- KSrHfTaN4 (space group P4/nmm): DFT (r2SCAN) mass per unit volume 6.70 g cm⁻³, ΔE vs. competing phases 75 meV per atom, atomization energy per atom 5.83 eV per atom
- GeNb2Te4 (space group P21/c): r²SCAN+rVV10 mass per unit volume 6.86 g cm⁻³, ΔE vs. competing phases -24 meV per atom, atomization energy per atom 4.49 eV per atom
- Cs2HfI4Cl2 (space group C2/m): r²SCAN+rVV10 mass per unit volume 4.79 g cm⁻³, ΔE vs. competing phases 11 meV per atom, atomization energy per atom 3.62 eV per atom
- NaOH·H2O (space group P-1): r²SCAN+rVV10 mass per unit volume 1.94 g cm⁻³, ΔE vs. competing phases -15 meV per atom, atomization energy per atom 3.61 eV per atom [observed: NaOH(H2O)1 (orthorhombic, Pbca): density 1.72 g/cm³]
- VZn2Al (space group P4/mmm): revTPSS mass per unit volume 6.39 g cm⁻³, D(EF) 0.31 per eV per atom
- In30MoO32Zn (space group P4mm): DFT (r2SCAN) mass per unit volume 5.90 g cm⁻³, ΔE vs. competing phases 54 meV per atom, atomization energy per atom 4.16 eV per atom
- Co2MnN3 (space group Imm2): DFT (r2SCAN) mass per unit volume 5.93 g cm⁻³, ΔE vs. competing phases 88 meV per atom, atomization energy per atom 4.62 eV per atom, D(EF) 0.27 per eV per atom
- CaS3Sn2 (space group P-3m1): r²SCAN+rVV10 mass per unit volume 4.28 g cm⁻³, ΔE vs. competing phases 98 meV per atom, atomization energy per atom 4.12 eV per atom